Computed values

Calculations on an O atom (bonded to 4 In; 3.80 Å from the defect) at an O vacancy holding one H (charge +1; as H on metal; the missing O was bonded to 1 In, 1 Ga and 2 Zn; nearest metals Ga at 1.9 Å, Zn at 2.1 Å, Zn at 2.5 Å, In at 2.6 Å and Ga at 3.5 Å) in a-InGaZnO4 (cooling rate 3 K/ps) with HSE06 on r²SCAN geometries (remark: such values missed their lab check; a learned potential made the glass) yield a quadrupole coupling C_Q of ¹⁷O of 1.80 MHz.